Calculated properties

Task: estimate the SCAN result for InScTe2 [P-3m1, No. 164] (periodic 1/1 multilayer).
Answer: near-Fermi-level density of states (DOS, window half-width ≈ 0.4 eV) 0.140 states/eV per atom

Q: What does HSE06 give for PdLaGe2Si [I4mm, No. 107]?
A: The near-Fermi-level density of states (DOS, window half-width ≈ 0.4 eV) is 0.228 states/eV per atom.